DFT results

Cd5 Hg1 S4 Se2 (P3m1, No. 156) was studied in DFT-PBEsol, where its hole effective mass m_h* harmonically averaged over directions equals 0.203 m_0, its G_VRH equals 16.18 GPa, its E_Hill equals 44.38 GPa, its elastic constant C11 equals 80.43 GPa and its elastic constant C12 equals 49.14 GPa.
LaLuCu2O4 (P-3m1) was studied in mBEEF (remark: doubtful), where its hole effective mass m_h* harmonically averaged over directions equals 5.040 m_0.